Formula	Symmetry	Method	Remark	Formation energy [eV atom⁻¹]	measured
CaPdAuP2	I-4m2	WC	-	-0.7	-
Hf3P4	R-3m, no. 166	PBEsol	-	-1.0	-
YAlGe	Cmcm	AM05	-	-0.5	-
MgPdZn	Amm2, no. 38	PBEsol	-	-0.5	-
Cd3Se2Te3Zn2	R3m, no. 160	PET-OMat-S (machine-learned potential)	-	-0.5	-
C4CaN4PbS4	C2, no. 5	SevenNet-l3i5 (machine-learned potential)	-	-0.2	-
AlCl8Cu2Sc	C2, no. 5	PBEsol+D3(BJ)-ATM	-	-1.4	-
S2Se4TiZr2	C2/m, no. 12	HSE06+D3(BJ)	doubtful: it includes the strain energy of another functional's geometry	-1.5	-
CaGeHIn	P3m1, no. 156	PBEsol	-	-0.4	-
InP4SnTlZn	I-4, no. 82	r2SCAN	-	-0.2	-
Bi2GeTe4	R-3m, no. 166	HSE06	doubtful: it includes the strain energy of another functional's geometry	-0.2	formation enthalpy = -114 kJ/mol, or -0.169 eV/atom
zinc silicon nitride	R3m, no. 160	LDA	doubtful: it includes the strain energy of another functional's geometry	-0.8	-
Ag2MgSnTe4	P-42m, no. 111	PBEsol	-	-0.2	-
C4Nb2TiW	Cm, no. 8	r2SCAN	-	-0.2	-
Cd3HgS6Zn2	P3m1, no. 156	LDA	-	-0.7	-
AsAu4Ca4P3	Imm2, no. 44	vdW-DF3-opt2	-	-0.9	-
La2CuNi2	Immm	HSE06	-	-0.3	-
AsIn6Sb5	Pmm2, no. 25	rMS-RPBEl	-	-0.1	-
FH7MgSrZn2	Amm2, no. 38	PBEsol	-	-0.4	-
Ge2HfO8Zr	I-4m2, no. 119	PBEsol	-	-2.6	-
Ca2Rh3Cd	R-3m	PET-OMat-S (machine-learned potential)	-	-0.4	-
Al3GaNi4	P4/mmm, no. 123	r2SCAN	-	-0.6	-
GeSiVW	Pmm2, no. 25	HSE06	doubtful: it includes the strain energy of another functional's geometry	-0.1	-
La2PtSi3	Imm2, no. 44	BLYP	doubtful: it includes the strain energy of another functional's geometry	-0.8	-